{"compound": "CeRu4P12", "space_group": "Im-3", "system": "neutral P-on-Ru antisite, 34-atom cell", "method": "DFT-PBEsol", "remark": "doubtful: the moment doesn't fit the electron count, so bands are partly filled on this k-mesh", "net spin moment of the cell [μB]": 2.011, "largest spin moment on one atom [μB]": 0.801}
{"compound": "CaN6", "space_group": "Fddd, no. 70", "system": "Se dopant on a N site (Se_N) (2-fold site), 1 in 36", "method": "DFT-r2SCAN", "net spin moment of the cell [μB]": 1, "largest spin moment on one atom [μB]": 0.314}
{"compound": "Sc2TaNbO8", "space_group": "P2", "system": "neutral Nb interstitial, 24-atom cell", "method": "DFT-r2SCAN", "net spin moment of the cell [μB]": 1, "largest spin moment on one atom [μB]": 0.975}
{"compound": "LiBaP", "space_group": "P-6m2, no. 187", "system": "neutral Li vacancy (V_Li), 54-atom cell", "method": "DFT-r2SCAN", "remark": "doubtful: the moment doesn't fit the electron count, so bands are partly filled on this k-mesh", "net spin moment of the cell [μB]": 0.750, "largest spin moment on one atom [μB]": 0.095}
{"compound": "Mg3ZnO4", "space_group": "C2/m, no. 12", "system": "neutral Mg vacancy (V_Mg) (site 3 of 3), 32-atom cell", "method": "DFT (LDA)", "remark": "doubtful: the moment doesn't fit the electron count, so bands are partly filled on this k-mesh", "net spin moment of the cell [μB]": 1.323, "largest spin moment on one atom [μB]": 0.170}
{"compound": "Mg2Cd3HgTe6", "space_group": "P3m1", "system": "In substituting for Hg, 1 in 4", "method": "DFT-r2SCAN", "remark": "doubtful: the moment doesn't fit the electron count, so bands are partly filled on this k-mesh", "net spin moment of the cell [μB]": 0.777, "largest spin moment on one atom [μB]": 0.149}
{"compound": "CdZn2S3", "space_group": "Cm, no. 8", "system": "Ag dopant on a Cd site (Ag_Cd) (site 2 of 2), 1 in 6", "method": "r²SCAN+D3(BJ)-ATM", "remark": "doubtful: the moment doesn't fit the electron count, so bands are partly filled on this k-mesh", "net spin moment of the cell [μB]": 0.688, "largest spin moment on one atom [μB]": 0.125}
{"compound": "CoSb2O6 (cobalt(II) antimonate)", "space_group": "P-31m, no. 162", "system": "neutral Co-on-Sb antisite defect (Co_Sb), 27-atom cell", "method": "DFT-PBEsol", "remark": "not the ground state", "net spin moment of the cell [μB]": 11, "largest spin moment on one atom [μB]": 2.726}
{"compound": "Sr2AlNbO6 (strontium aluminum niobate)", "space_group": "Fm-3m, no. 225", "system": "Hf dopant on a Nb site (Hf_Nb), 1 in 4", "method": "DFT-r2SCAN", "remark": "doubtful", "net spin moment of the cell [μB]": 0.332, "largest spin moment on one atom [μB]": 0.030}
{"compound": "hexagonal YGaO3", "space_group": "P63cm, no. 185", "system": "Ti dopant on an Y site (Ti_Y) (site 1 of 2), 1 in 6", "method": "DFT-PBEsol", "remark": "doubtful: the moment doesn't fit the electron count, so bands are partly filled on this k-mesh", "net spin moment of the cell [μB]": 0.812, "largest spin moment on one atom [μB]": 0.565}
{"compound": "NaBaHgBi", "space_group": "F-43m, no. 216", "system": "neutral Na-on-Hg antisite defect (Na_Hg), 32-atom cell", "method": "DFT-r2SCAN", "remark": "doubtful", "net spin moment of the cell [μB]": 0.929, "largest spin moment on one atom [μB]": 0.146}
{"compound": "CeZn2Al2", "space_group": "I4/mmm", "system": "Ag substituting for Zn, 1 in 10", "method": "DFT-r2SCAN", "remark": "doubtful", "net spin moment of the cell [μB]": 3.467}
{"compound": "LiFePO4 (lithium iron(II) phosphate)", "space_group": "Cmcm, no. 63", "system": "neutral O vacancy (V_O) (3-fold site), 28-atom cell", "method": "DFT-PBEsol", "net spin moment of the cell [μB]": 16, "largest spin moment on one atom [μB]": 3.495}
{"compound": "SrYF5", "space_group": "C2/c, no. 15", "system": "Ti dopant on an Y site (Ti_Y), 1 in 4", "method": "DFT-r2SCAN", "net spin moment of the cell [μB]": 1, "largest spin moment on one atom [μB]": 0.821}
{"compound": "RaThN2", "space_group": "P63/mmc, no. 194", "system": "neutral N vacancy (V_N), 32-atom cell", "method": "DFT-PBEsol", "remark": "doubtful", "net spin moment of the cell [μB]": 0.325, "largest spin moment on one atom [μB]": 0.022}
{"compound": "rhombohedral diantimony tritelluride", "system": "Nb dopant on a Sb site (Nb_Sb), 1 in 14", "method": "optB86b-vdW", "net spin moment of the cell [μB]": 1.999, "largest spin moment on one atom [μB]": 1.167}
{"compound": "Ba2RuH6", "space_group": "Fm-3m, no. 225", "system": "neutral Ba vacancy (V_Ba), 36-atom cell", "method": "DFT-r2SCAN", "net spin moment of the cell [μB]": 2}
{"compound": "Ruddlesden-Popper Ba2ZrO4", "system": "C dopant on an O site (C_O) (next to 2 Zr), 1 in 20", "method": "MGGAC", "net spin moment of the cell [μB]": 2.014}
{"compound": "magnesium metasilicate ilmenite", "system": "Fe dopant on a Si site (Fe_Si), 12.5% Fe", "method": "DFT-HSE06", "net spin moment of the cell [μB]": 2, "largest spin moment on one atom [μB]": 2.053}
{"compound": "Ga8Te3Se4S", "space_group": "P1, no. 1", "system": "As dopant on a Te site (As_Te) (site 1 of 3), 1 in 6", "method": "rVV10", "remark": "doubtful", "net spin moment of the cell [μB]": 0.494, "largest spin moment on one atom [μB]": 0.038}
{"compound": "Mo3VSeTe7", "space_group": "P3m1, no. 156", "system": "neutral vanadium-on-Te antisite defect (site 5 of 7), 36-atom cell", "method": "r²SCAN+rVV10", "remark": "doubtful", "net spin moment of the cell [μB]": 2.014, "largest spin moment on one atom [μB]": 2.600}
{"compound": "Mg2SiO4 (dimagnesium silicate)", "space_group": "Cmc21, no. 36", "system": "Cu dopant on a Si site (Cu_Si), 1 in 6", "method": "DFT-PBEsol", "remark": "doubtful: the cell isn't fully relaxed", "net spin moment of the cell [μB]": 1, "largest spin moment on one atom [μB]": 0.423}
{"compound": "CaMnF5", "space_group": "C2/c, no. 15", "system": "Zn dopant on a Mn site (Zn_Mn), 1 in 4", "method": "r²SCAN+rVV10", "remark": "not the ground state", "net spin moment of the cell [μB]": 11, "largest spin moment on one atom [μB]": 3.157}
{"compound": "Li4RuH6", "space_group": "R-3c", "system": "neutral H vacancy, 44-atom cell", "method": "DFT-PBEsol", "net spin moment of the cell [μB]": 1, "largest spin moment on one atom [μB]": 0.146}
{"compound": "AgCrTiS4", "space_group": "P2/m, no. 10", "system": "neutral Cr-on-Ti antisite defect (Cr_Ti), 28-atom cell", "method": "WC", "net spin moment of the cell [μB]": 14, "largest spin moment on one atom [μB]": 2.877}
{"compound": "InCdBr3", "space_group": "Pnma", "system": "Te substituting for Br (2-fold site), 1 in 24", "method": "DFT (LDA)", "net spin moment of the cell [μB]": 1, "largest spin moment on one atom [μB]": 0.473}
{"compound": "NaBa3TaO6", "space_group": "R-3c, no. 167", "system": "Zr dopant on a Ta site (Zr_Ta), 1 in 4", "method": "DFT-r2SCAN", "net spin moment of the cell [μB]": 1, "largest spin moment on one atom [μB]": 0.087}
{"compound": "AcOBr", "space_group": "P4/nmm", "system": "Se substituting for Br, 25% Se", "method": "MS1", "net spin moment of the cell [μB]": 1, "largest spin moment on one atom [μB]": 0.474}
{"compound": "FrNaH2", "space_group": "P4/nmm, no. 129", "system": "neutral H interstitial (H_i), 32-atom cell", "method": "DFT-PBEsol", "remark": "doubtful: the cell's symmetry or starting geometry may have kept it from a lower structure", "net spin moment of the cell [μB]": 1, "largest spin moment on one atom [μB]": 0.557}
{"compound": "MgZnSe2", "space_group": "I-42d", "system": "Sb substituting for Mg, 1 in 8", "method": "DFT (LDA)", "remark": "doubtful", "net spin moment of the cell [μB]": 0.183, "largest spin moment on one atom [μB]": 0.096}
{"compound": "LiSrBO3", "space_group": "P21/c, no. 14", "system": "La dopant on a Sr site (La_Sr), 1 in 4", "method": "mBJ", "net spin moment of the cell [μB]": 1, "largest spin moment on one atom [μB]": 0.150}
{"compound": "Y3MnAlS7", "space_group": "P63, no. 173", "system": "Bi dopant on a S site (Bi_S) (site 3 of 3), 1 in 14", "method": "DFT (LDA)", "remark": "not the ground state; doubtful: the moment doesn't fit the electron count, so bands are partly filled on this k-mesh", "net spin moment of the cell [μB]": 8.755, "largest spin moment on one atom [μB]": 4.002}